Calculated properties

| crystal | space group | case | theory | remark | specific surface energy [J m⁻²] |
|---|---|---|---|---|---|
| (112̄0)-oriented MgCdHg₃S₅ surface | R3m | 8.3 Å film | PET-OMAD-S (machine-learned potential) | - | 0.32 |
| (112̄0)-oriented Pb₂CdSTe₂ surface | P3̄m1 | 6.5 Å film | hybrid DFT (HSE06) | - | 0.32 |
| (100)-oriented HfTi₂C surface | Cmmm | 9.2 Å film | DFT-LDA | doubtful: it includes the strain energy of another functional's geometry | 2.13 |
| (112̄0)-oriented CdAl₄Sb₄S surface | R3m | 4.3 Å film | hybrid DFT (HSE06) | - | 0.46 |
| InGa4As4Sb | Cm | (010) surface, 6.2 Å film | DFT-LDA | doubtful: it includes the strain energy of another functional's geometry | 0.77 |
| Sc2TiNbGe2 | P-4m2 | (001) surface, 22.0 Å film | r²SCAN+SOC | - | 1.01 |
| (001)-oriented orthorhombic YNiO₃ perovskite surface | - | 10.3 Å film | CHGNet 0.3.0 (machine-learned potential) | - | 0.95 |
| (112̄0)-oriented AuAg₄In surface | P3m1 | 8.9 Å film | PET-OMat-S (machine-learned potential) | - | 0.59 |
| (101̄0)-oriented Cu₇Zn₂ surface | P6̄2m | 12.0 Å film | MACE-MPA-0 (machine-learned potential) | - | 1.11 |
| Y5P4Sb | R-3m | (11-20) surface, 8.0 Å film | hybrid DFT (HSE06) | doubtful: it includes the strain energy of another functional's geometry | 1.38 |
| (010)-oriented ZnAl₃ surface | C2/m | 7.0 Å film | hybrid DFT (HSE06) | doubtful: it includes the strain energy of another functional's geometry | 0.93 |
| (100)-oriented MnPdP surface | P4/nmm | 9.1 Å film | hybrid DFT (HSE06) | doubtful: it includes the strain energy of another functional's geometry | 0.32 |
| (100)-oriented tetragonal Sr₂CoWO₆ surface | - | 8.3 Å film | MACE-MPA-0 (machine-learned potential) | not the ground state | 1.04 |
| NiCu3Al3 | R3m | (11-20) surface, 6.7 Å film | DFT (r2SCAN) | - | 1.50 |
| NaPSe3 | P-1 | (100) surface, 11.8 Å film | PET-OMat-S+D3(BJ) (machine-learned potential) | - | 0.25 |
| (101)-oriented Ti₃Sb surface | I4/mcm | 9.3 Å film | DFT-LDA | doubtful: it includes the strain energy of another functional's geometry | 1.76 |